neodymium manganese gallium sulfide (Nd$_{3}$MnGaS$_{7}$) [P6$_{3}$]
functional: PBE
formation energy per atom: -1.84 eV/atom

gadolinium yttrium rhodium carbide (Gd$_{2}$Y$_{6}$Rh$_{5}$C$_{12}$) [C2/m]
functional: PBE+U
formation energy per atom: -0.38 eV/atom

Rb4EuMg3F12 [R-3m]
functional: PBE+U
formation energy per atom: -3.55 eV/atom

Au5Ag3Sn8 [P-3m1]
functional: r2SCAN
remark: doubtful: it includes the strain energy of another functional's geometry
formation energy per atom: -0.08 eV/atom

KRbInNaCl6 [F-43m]
functional: PET-OMat-S (machine-learned potential)
formation energy per atom: -1.78 eV/atom

Nb2CAl MAX phase [P63/mmc]
functional: MACE-MPA-0 (machine-learned potential)
formation energy per atom: -0.57 eV/atom

rocksalt PbS, input structure: Pmmn, No. 59
functional: PBE
formation energy per atom: -0.64 eV/atom
experiment: formation enthalpy = -100.4 kJ/mol (298 K)

yttrium scandium gallium nitride (YScGa$_{4}$N$_{6}$) [Cm]
functional: LDA
remark: doubtful: it includes the strain energy of another functional's geometry
formation energy per atom: -1.06 eV/atom